Calculated properties

Ga randomly substituted for Si in TiSi₂ (titanium disilicide) (space group #70) (11.9 per 100 lattice sites, or 18% of the Si sites) was studied in PBEsol, where its typical nearest-neighbor distance d(Ga–Ga) equals 2.83 Å, its typical interatomic distance from gallium to the closest titanium atom equals 2.59 Å, its typical interatomic distance from gallium to the closest silicon atom equals 2.58 Å, its typical nearest-neighbor distance d(Ti–Ti) equals 3.15 Å, its typical interatomic distance from titanium to the closest silicon atom equals 2.53 Å and its typical nearest-neighbor distance d(Si–Si) equals 2.53 Å.